- a single Zr adatom on Cu(110): r²SCAN+rVV10 nearest-neighbour distance to Cu at the saddle point for the most facile hop 2.44 angstrom, saddle-point height over the outermost atom of the clean surface, lowest-energy hopping path 1.23 angstrom, Bader charge at the transition state of the lowest-barrier hop 1.25 e, magnitude of the adatom's Hirshfeld magnetic moment (spin only) at the easiest hop's transition state 0.00 μB
- Si(001)-(2×1):H surface, apart from the reacting sites, reaction PCl3(g) → PCl2* + Cl* (dissociative adsorption) at neighbouring atoms of two dimers in one row (bare Si and bare Si), 2.36 nm² simulation cell: HSE06-D3(BJ)//r²SCAN+rVV10 (remark: r2SCAN+rVV10 missed its lab check on barriers) activation energy from the adsorbed state 0.11 eV, ETS relative to separated reactants -1.16 eV, reverse activation barrier Ea(rev) 2.37 eV
- one Sb adatom at the triangular-microfaceted B step of the Ru(0001) surface: transition-state theory on PBEsol (remark: the same calculation in r2SCAN+rVV10 missed its lab check on barriers) on-terrace surface-diffusion hopping rate per path at 25 °C 2.3e+08 s⁻¹, on-terrace surface-diffusion hopping rate per path at 100 °C 1.4e+09 s⁻¹, on-terrace surface-diffusion hopping rate per path at 250 °C 1.1e+10 s⁻¹, on-terrace surface-diffusion hopping rate per path at 400 °C 3.4e+10 s⁻¹
- decomposition of adsorbed CHCCHCHCHC to adsorbed CHCCH and adsorbed CHCHC on N/Ti-terminated TiN(100): rev-vdW-DF2 transition-state C–C bond length for the bond being broken 2.29 angstrom, magnitude of the TS imaginary frequency with the slab atoms held fixed 221 1/cm, net charge on the adsorbate at the saddle point (Bader partitioning) -1.30 e, ZPE difference between transition state and initial state -0.12 eV